Simulation summary

crystal  space group  system  method  work function Φ [eV]
TiV$_{2}$Ru$_{2}$(116) slab  I4/mmm, tetragonal  -  DFT-r2SCAN  3.7
Heusler Co2MnSi  Fm-3m  (210) surface  DFT-r2SCAN  4.2
Ba$_{2}$LaCu$_{2}$Si$_{2}$(0001) slab  R-3m, rhombohedral  -  r²SCAN+rVV10  3.0
HfCd  Cmcm  (001) surface  DFT-PBEsol  4.2